Formula & System & Functional & Remark & Result \\
\hline
gas-phase reaction CH2CHCCH → CHCCCH + H2 & - & ωB97M(2)//PBE0-D3(BJ) & not checked against measurements & reaction enthalpy Δ_rH at T = 298 K 173.8 kJ/mol \\
gas-phase reaction SeH(OiPr) → SeH(OH) + propene & - & ωB97M(2)//PBE0-D3(BJ) & not checked against measurements & reaction enthalpy ΔH_r at T = 298 K 75.8 kJ/mol \\
metathesis reaction ScCl3 + Si2H6 → ScHCl2 + SiH3SiH2Cl in the gas phase & - & CCSD(T)//ωB97X-D3(BJ) & not checked against measurements & enthalpy change of the reaction at 298 K 140.8 kJ/mol \\
reaction of SiH(CH3)3 with Si2H6 to form CH3Si(CH3)2SiH3 and SiH4 in the gas phase & - & ωB97M-V//ωB97X-D3(BJ) & not checked against measurements & enthalpy change of the reaction at 298 K 2.9 kJ/mol; Gibbs free energy of the products relative to the reactants at 100 °C and 1 bar 6.5 kJ/mol; Gibbs free energy of the products relative to the reactants at 200 °C and 1 bar 7.8 kJ/mol; Gibbs free energy of the products relative to the reactants at 300 °C and 1 bar 9.2 kJ/mol; Gibbs free energy of the products relative to the reactants at 400 °C and 1 bar 10.6 kJ/mol \\
gas-phase reaction TaF5 + NH3 → TaF4(NH2) + HF & - & CCSD(T)//PBE0-D3(BJ) & not checked against measurements & reaction enthalpy ΔH_r at T = 298 K 52.6 kJ/mol \\
gas-phase reaction ZrEt4 + HF → ZrEt3F + C2H6 & - & PBE0-D3(BJ) & not checked against measurements & reaction enthalpy ΔH_r at T = 298 K -239.7 kJ/mol; ΔS of reaction at T = 298 K and p = 1 bar -8 J/(mol K) \\
gas-phase reaction chd → cyclo[CH2CHCHCHCHCH] + H & chd: 1,3-cyclohexadiene & r²SCAN-D4//PBE0-D3(BJ) & - & reaction enthalpy Δ_rH at T = 298 K 284.1 kJ/mol \\
gas-phase reaction S(NMe2)2 → SH(NMe2) + MeN=CH2 & - & ωB97M(2)//PBE0-D3(BJ) & not checked against measurements & reaction enthalpy ΔH_r at T = 298 K 60.7 kJ/mol \\
gas-phase reaction SiH3(StBu) → SiH3(SH) + Me2C=CH2 & - & r²SCAN-D4//PBE0-D3(BJ) & not checked against measurements & reaction enthalpy ΔH_r at T = 298 K 74.5 kJ/mol \\
gas-phase reaction B(OEt)3 → BH(OEt)2 + MeCHO & - & ωB97M(2)//PBE0-D3(BJ) & not checked against measurements & reaction enthalpy ΔH_r at T = 298 K 184.0 kJ/mol \\
gas-phase reaction Mo(O)Et4 → Mo(O)HEt3 + C2H4 & - & CCSD(T)//PBE0-D3(BJ) & not checked against measurements & reaction enthalpy ΔH_r at T = 298 K 72.2 kJ/mol \\
the gas-phase ligand exchange MoO2Cl2 + Zn(C2H5)2 → MoO2(C2H5)Cl + Zn(C2H5)Cl & - & CCSD(T)//ωB97X-D3(BJ) & not checked against measurements & enthalpy change of the reaction at 298 K -49.8 kJ/mol \\
homogeneous gas-phase protolytic reaction between BBr3 and N2H4 producing BBr2NHNH2 and HBr & - & PBE0-D3(BJ)//ωB97X-D3(BJ) & - & enthalpy change of the reaction at 298 K -76.6 kJ/mol \\
the gas-phase reaction AlCpCl2 → AlCpCl + Cl & - & ωB97M(2)//PBE0-D3(BJ) & not checked against measurements & reaction enthalpy Δ_rH at T = 298 K 471.5 kJ/mol \\
metathesis reaction MoOCl3 + SiH(CH3)3 → MoH(O)Cl2 + SiCl(CH3)3 in the gas phase & - & PW6B95-D3(BJ)//ωB97X-D3(BJ) & not checked against measurements & enthalpy change of the reaction at 298 K -22.3 kJ/mol \\
gas-phase reaction SnH3(tBu) → SnH2 + isobutane & - & PBE0-D3(BJ) & not checked against measurements & reaction enthalpy ΔH_r at T = 298 K 53.1 kJ/mol; ΔS of reaction at T = 298 K and p = 1 bar 155 J/(mol K) \\